First-principles data

zincite (zinc oxide), C-for-O substitution, 1×10²⁰ defects per cm³ at 300 K, +3 charge state, spin 1/2, C relaxed to an interstitial-like position next to its vacated site, excluding scattering by free carriers, within the relaxation time approximation
functional: HSE06 (partly with r2SCAN force constants) + T-matrix and Boltzmann transport
remark: the same calculation in r2SCAN missed its lab check on dopants that give free carriers; the defect's scattering is probably a little low; leaves out scattering by the defect's spin or reorientation; rough, as an atom is too loosely held to be harmonic
vibrational frequency below which modes carry 50% of the phonon heat flux: 3.4 THz
MFP below which phonons contribute 50% of the lattice thermal conductivity: 15 nm